First-principles data

Compound & Method & Remark & Grain boundary energy [J/m^2] & Excess volume per unit interface area [Å] \\
\hline
(32$\bar{5}$3) twinning boundary in Ru (hcp) & r2SCAN & this method missed its lab check & 2.134 & 0.25 \\